{"formula": "Ag3PdHf2", "sg": "P4mm, no. 99", "case": "neutral vacancy on the hafnium sublattice (next to 9 Ag and 1 Pd), 24-site supercell, all Δμ = 0 relative to the elemental phases", "xc": "DFT (r2SCAN)", "E_form [eV]": 1.37}
{"formula": "Chevrel-phase Mo6SrSe8", "case": "phosphorus-on-selenium substitution (3-fold site), site fraction 1/16", "xc": "DFT (LDA)", "D(E) averaged from about 0.4 eV below to about 0.4 eV above EF [states/eV per atom]": 0.419}
{"formula": "Y6NiIn2", "sg": "P-62m", "case": "Lu substituting for Y (14-fold site), 1 in 18", "xc": "PET-OMat-S (machine-learned potential)", "substitution energy [eV]": -0.03}
{"formula": "SnPd2", "sg": "Pnma, no. 62", "case": "gold-on-tin substitution, site fraction 1/8", "xc": "DFT-PBEsol", "D(E) averaged from about 0.4 eV below to about 0.4 eV above EF [states/eV per atom]": 0.330}